Computed values

TASK on r2SCAN geometries run on Cd-doped GaN (P63mc, 1.39% of Ga sites substituted, 6.1×10²⁰ cm⁻³), without spin-orbit coupling, periodic arrangement of neutral dopant atoms, undoped bulk r2SCAN cell dimensions (remark: not checked against measurements; its carriers are neither clearly free nor bound) finished: dopant-induced CB edge shift (host-core reference) = 0.020 eV, spectral weight P_Km(k) of the conduction band edge state = 100 %, atom-projected weight of Cd at the conduction band edge E_C = 0.7 %, CBM spin splitting (minority − majority) = 0.005 eV
DFT-r2SCAN run on alpha-quartz silicon(IV) oxide (space group P3221, No. 154), F_O–F_O pair, charge state 0 finished: Bader effective charge of an individual Si atom at a distance of 1.2 Å from the defect center = 2.42 e, avg. Bader charge (2 O sites, 2.2 Å from defect center) = -1.61 e, partial charge q from Bader analysis of one Si atom 3.1 Å away from the defect center, the lower in signed value of 2 types there = 2.48 e, partial charge q from Bader analysis of one Si atom 3.1 Å away from the defect center, the higher in signed value of 2 types there = 3.24 e, avg. Bader charge (3 O sites, 3.4 Å from defect center) = -1.61 e, Bader effective charge of an individual O atom at a distance of 3.6 Å from the defect center = -1.62 e
CCSD(T)//ωB97X-D3(BJ) run on gas-phase dissociative electron attachment e⁻ + SeMe(vinyl) → Se(vinyl) + CH3⁻ (remark: not checked against measurements) finished: minimum energy thermochemically required for the reaction at 0 K = 2.55 eV
r2SCAN+rVV10//rev-vdW-DF2 run on surface reaction NHNH_ads → NHN_ads + H_ads on single-crystal Mo(110) (remark: the same calculation in rev-vdW-DF2 missed its lab check) finished: energy barrier for the surface reaction from the adsorbed initial state = 1.21 eV, transition-state energy relative to the gas-phase reactant = -2.79 eV
HSE06-D3(BJ)//r2SCAN+rVV10 run on (100) surface of HfF4 with one extra HfF4 unit, reaction Hf* + 4 F* + 3 HBr(g) → HfFBr3(g) + 3 HF(g) at the added Hf atom (originally bonded to 6 F), in-plane supercell area: 1.52 nm2 (remark: r2SCAN+rVV10 missed its lab check on which materials etch) finished: total reaction energy per atom removed = 2.01 eV
transition-state theory on optB88-vdW//r2SCAN+rVV10 run on clean (0001) surface of ruthenium, reaction AlMe2(OiPr) → AlMe(OiPr)* + Me* (AlMe2(OiPr) = isopropoxodimethylaluminium) at a full inhibitor layer of aniline (bound by aniline → C6H6N* + ½ H2; 1.9 per nm²), less one molecule per cell,, supercell area 1.57 nm², p_gas = 10 Pa (remark: not checked against measurements; from a constrained structure, not a true saddle; the product can fall back, so it assumes a further step that takes 1 s; with estimated vibrations) finished: log10(r_net / s⁻¹) per site at 150 °C, competing reactions neglected = 1.4, log10(r_net / s⁻¹) per site at 250 °C, competing reactions neglected = 1.1, log10(r_net / s⁻¹) per site at 350 °C, competing reactions neglected = 0.9
r2SCAN+rVV10//rev-vdW-DF2 run on dissociation of adsorbed MoO2(NH)Br into adsorbed MoO2(NH) and Br on Mo/N-terminated β-Mo2N(001) (remark: the same calculation in rev-vdW-DF2 missed its lab check; the program warned about an electronic state) finished: energy barrier for the surface reaction from the adsorbed initial state = 0.07 eV
rev-vdW-DF2 run on Mo cluster with 4 atoms on a free-standing MoS2 single layer containing V_S at one in 16 top S sites, minimum-energy configuration found, non-reacted with the surface (remark: the same calculation in r2SCAN+rVV10 missed its lab check; rests on an intact structure that is metastable against reacting with the surface) finished: energy per atom relative to the bulk metal = 2.25 eV, average energy per atom needed to remove all atoms of the cluster from the surface to vacuum as free atoms = 4.51 eV
DFT-r2SCAN run on scandium trialuminide (space group Pm-3m, No. 221), Hf_Sc defect finished: Bader charge on Hf = 0.75 e, local magnetic moment on Hf = 0.0 μ_B, V_rel = -2.0 Å³, nearest Hf–Al separation = 2.89 Å
LAK on r2SCAN geometries run on SiGe (F-43m) with Bi on 3.7% of the Ge sites (8.7×10²⁰ cm⁻³), ordered alloy, periodic array of neutral dopants, at the undoped r2SCAN lattice, no spin-orbit coupling (remark: not checked against measurements) finished: Fermi level relative to the conduction band minimum of the undoped host at the same electron concentration with a jellium background = 0.252 eV
PBE0-D3(BJ) on r2SCAN+rVV10 geometries run on organosilicate glass (SiCOH) with CH2 as a quarter of its bridges (modelled as Si32C16O48H32), one Cl2 molecule, at one cell's lowest site, centred 2.85 Å from the nearest atom of the undisturbed glass, closest contact Cl to H 2.42 Å (remark: not checked against measurements; the glass is a bond-switching model; for the intact gas, which may also react with the glass) finished: insertion energy (from the gas phase, negative when bound) = -0.50 eV
r2SCAN on HSE06 geometries run on monoclinic hafnium(IV) oxide, Zr_Hf defect, charge -1, spin 1/2, about C1 symmetry, nucleus: Zr with 7 O at 2.11 to 2.30 Å, part of the defect and with the most spin (remark: hardly checked against measurements for such a metal; the orbital term is left out, and may be large; the isotropic part lacks core polarization; in a test radical the isotropic part was over 25% off the all-electron value) finished: anisotropic component (A∥ − A_iso)/2 of the ⁹¹Zr hyperfine tensor = -10.7 MHz
DFT-PBEsol run on Si substituting for Co at the coincidence interface of Si-terminated CoSi2(111) with Ti(0001), 1 antisite per 0.86 nm², 7:12 surface-cell coincidence, twist 10.9°, Ti strain -2.2% and -2.2% (remark: the same calculation in r2SCAN missed its lab check; an idealized interface, with no sites tried inside the Ti; the partner has distorted; the fracture surfaces are metastable; the interface was relaxed in a higher electronic state; the conductor would break within itself first) finished: Rice-Wang change in the work of separation per antisite atom, antisite on the Ti fracture surface (negative if embrittling) = -2.04 eV
HSE06 on r2SCAN+rVV10 geometries run on lanthanum- and silicon-doped Pca2_1 Hf0.5Zr0.5O2 with the two dopants on 6.25% and 3.12% of the cation sites respectively and 1.56% of the O sites vacant for charge compensation, fully relaxed at zero stress, one Zr15Hf14La2SiO63 special quasirandom structure, uniform switching path that exchanges the polar and spacer layers (remark: not checked against measurements; includes an atom's hop to another site) finished: transition-state energy for polarization switching, relative to the initial polar state = 57.5 meV per formula unit
PBE0-D3(BJ)/SMD//B3LYP-D4 run on the aqueous cleavage of the Si-H bond of Si(SiH3)(CH3)(OH)-H (a cluster model of silicon with carbon) by OH⁻, 3 further explicit waters, etchant at 1 mol/L, associative path (remark: this method missed its lab check) finished: Gibbs free energy of association of the separated reactants into the reactant complex at 25 °C = -8.5 kJ/mol, Gibbs energy of activation Δ‡G for TS1 measured from the isolated reactants (formation of the Si-O bond, 25 °C) = 49.9 kJ/mol, Gibbs free energy of the intermediate (adduct) relative to the separated reactants at 25 °C = 34.7 kJ/mol, ΔG‡ of TS2 measured from the separated reactants at 25 °C (Si–H scission and 2 H transfers) = 48.7 kJ/mol, ΔG of the product complex vs. separated reactants (25 °C) = -75.6 kJ/mol
RPBE//r2SCAN+rVV10 run on H-terminated Si0.5Ge0.5(100)-(2×1) with one H per dimer atom, etch step (*Ge)2Si(OH)2 + H2O(g) + H2O(g) → (*Ge)Si(OH)3 + *GeH + H2O(g) (H2O breaking the Si-Ge back bond, with a second H2O as the proton's relay; once the site has reacted with 1 H2O), attack on the 2.38 Å bond of the Si with pre-reaction bonds to O (1.64, 1.65 Å) and Ge (2.38, 2.39 Å), in a cell of 1.22 nm² (remark: not checked against measurements; one random arrangement of the alloy) finished: total adsorption energy of the two co-adsorbed reactants (negative for exothermic adsorption) = -0.47 eV, energy of reaction for infinitely separated reactants and products = -0.24 eV, energy of the adsorbed products relative to the separated reactants = -0.19 eV, E_des of the gaseous product = -0.05 eV
DFT-r2SCAN run on amorphous phase of In-Ga-Zn-O with 2:2:1 cation stoichiometry, Zn atom (bonded to 4 O; 3.41 Å from the defect) at interstitial H (charge +1; as a hydroxyl; nearest metals Ga at 2.4 Å, In at 2.5 Å, Ga at 2.7 Å, Ga at 2.8 Å and In at 3.2 Å) (remark: not checked against measurements; a learned potential made the glass; without the cell's charged background, about 0.2 eV higher per unit of positive charge; with the core hole its sign may differ) finished: Zn 1s XPS binding energy shift (initial-state approximation) referenced to the mean of all Zn sites in the defect-free film = 0.01 eV, Zn 1s BE shift (initial state only, same atom, defective minus pristine) = -0.02 eV
CCSD(T)//ωB97X-D3(BJ) run on gas-phase dissociative ionization e⁻ + ZnMe(NCO) → Zn(NCO) + CH3⁺ + 2 e⁻ (remark: not checked against measurements) finished: minimum energy thermochemically required for the reaction at 0 K = 13.22 eV
DFT-r2SCAN run on WC (space group P-6m2, No. 187), Mn atom occupying a C lattice site finished: Bader charge on Mn = -0.25 e, local magnetic moment on Mn = 0.0 μ_B, V_rel = 9.3 Å³, nearest Mn–C separation = 2.10 Å, nearest Mn–W separation = 2.23 Å
ωB97M-V//r2SCAN+rVV10 run on (0001)-oriented α-Al2O3 with a hydroxylated surface, 15.3 bridge-bonded OH per nm², reaction O-H* + O-SiH2Cl* → (O)2SiH2* + HCl (later ligand exchange; following O-H* + SiH2Cl2 → O-SiH2Cl* + HCl; the grafted Si is bonded to one O of the surface), 1.37 nm² simulation cell (remark: r2SCAN+rVV10 missed its lab check on barriers) finished: forward reaction barrier, E_a,fwd = 0.53 eV, E_b,rev from an intermediate state = 0.15 eV, energetic span δE, max(E_j − E_i) with state j after state i, desorption included = 0.77 eV
DFT-r2SCAN run on O vacancy with added 2 H near the interface of orthorhombic Hf0.5Zr0.5O2(100) on amorphous SiO2, 0.3 Å beyond interface 1, inside orthorhombic Hf0.5Zr0.5O2 (remark: one site in one model; a metastable level in HSE06; the passivant doesn't stay bonded at the defect; the same calculation in HSE06 missed its lab check) finished: CTL (+4/+3) relative to the o-Hf0.5Zr0.5O2 VBM = 3.91 eV, CTL (+3/+2) relative to the o-Hf0.5Zr0.5O2 VBM = 0.05 eV
DFT-r2SCAN run on Σ33(714)[11-2] symmetric tilt GB in fcc Cu finished: site-to-nucleus distance of the largest interstitial site = 2.10 Å
scalar-relativistic MP2 run on Ru + Ru system (two neutral atoms in free space), lowest state found, referenced to the free atoms (remark: not checked against measurements) finished: E_int at R = 0.5 Å = 2782.1 eV, E_int at R = 0.6 Å = 1584.5 eV, E_int at R = 0.7 Å = 930.1 eV, E_int at R = 0.8 Å = 536.6 eV, E_int at R = 0.9 Å = 310.6 eV, E_int at R = 1 Å = 182.4 eV
rev-vdW-DF2 run on one chlorine atom incorporated on the niobium sublattice of NbSi2 at 4.1 Å below the silicon-terminated (10-12) face, chlorine relaxes away from the ideal site finished: Cl height above the topmost atoms of the clean surface = -3.46 Å, shift of Cl from its lattice site = 0.94 Å, d_min(Cl–Si) = 2.44 Å, d_min(Cl–Nb) = 2.50 Å, Cl Bader charge = -0.78 e, Δr_max (host atoms) = 0.76 Å